Crystal, Case, Functional, Remark, "q_Hf (IAO, ground state) [e]"
amorphous HfO2 on amorphous SiO2, Hf atom (bonded to 6 O at 1.92 to 2.28 Å; 2.9 Å from the defect's centre; 0.4 Å into the amorphous HfO2 from the interface) at interstitial H (charge +1; 2.1 Å into the amorphous SiO2 from the interface) in a stack, HSE06, one small model of the interface, 1.57